Cs4Rb2ZnCoO5 (Cm)
functional: r²SCAN+U
effective electron mass in the b direction: 0.41 m_e
electron effective mass along [101]: 0.44 m_e
electron effective mass along [10−1]: 0.52 m_e

PtFe5Ti6 (Cmmm, no. 65)
functional: r2SCAN
heat of formation: -0.36 eV per atom